Calculated properties

Within finite-field PBEsol, those unreacted S-H bonds that were held in place (6 per cell) around the step S-H* + SiMe3(NMe2) → S-SiMe3* + HNMe2 on zinc-blende ZnS(110) slab bearing two intact H2S, one SH and one H for every three surface Zn atoms (computational cell 1.2 nm² in area) (remark: not checked against measurements; each bond is taken as a local mode) is found to have a total IR intensity of their stretching modes before the reaction step (electric field normal to the surface) of 76 km/mol.
Those unreacted O-H bonds that were held in place (2 per cell) around the step Ga-O-H* + HfCl4 → Ga-O-HfCl3* + HCl (earlier: GaMe3 binds at O-H and loses Me as CH4, then H2O replaces the grafted group's Me with OH, releasing CH4 (twice)) on α-cristobalite SiO2(101) surface with 4.9 single silanol groups per nm² (computational cell 1.6 nm² in area) was studied in finite-field PBEsol (remark: not checked against measurements; another conformer than in r2SCAN+rVV10; each bond is taken as a local mode), where its total IR intensity of their stretching modes before the reaction step (electric field normal to the surface) equals 187 km/mol.
Within finite-field PBEsol, those unreacted N-H bonds that were held in place (18 per cell) around the step N-H* + Hf(OMe)4 → N-Hf(OMe)3* + MeOH on β-Si3N4(0001) surface terminated with 6.0 NH2 and 6.0 NH per nm² (computational cell 1.5 nm² in area) (remark: not checked against measurements; each bond is taken as a local mode) is found to have a total IR intensity of their stretching modes before the reaction step (electric field normal to the surface) of 175 km/mol.
Those unreacted N-H bonds that were held in place (2 per cell) around the step N-H* + SiMe3(NMe2) → N-SiMe3* + HNMe2 on dimerized Si(100)-(2×1) slab with one Si–NH2 and one Si–H bond per dimer (all Si–NH2 on the same side of the row) (computational cell 1.2 nm² in area) was studied in finite-field PBEsol (remark: not checked against measurements; each bond is taken as a local mode), where its total IR intensity of their stretching modes before the reaction step (electric field normal to the surface) equals 4 km/mol.